formula  symmetry  system  theory  result
rhombohedral Sr-Ir-Cu-Zn compound SrIrCuZn  R3m  neutral vacancy on the Sr sublattice, vs. pure elements, 32 atoms/cell  GGA-PBEsol  energy of formation 3.3 eV
rhombohedral potassium ruthenium oxide KRuO3  R-3m  -  GGA-PBEsol  density of states within about 0.2 eV of the Fermi energy 0.493 states/eV per atom; isotropic shear modulus μ (Hill approximation) 25.89 GPa; aggregate Young's modulus Y (VRH) 69.29 GPa; stiffness matrix element C11 184.4 GPa; stiffness matrix element C12 139.6 GPa; stiffness matrix element C13 20.94 GPa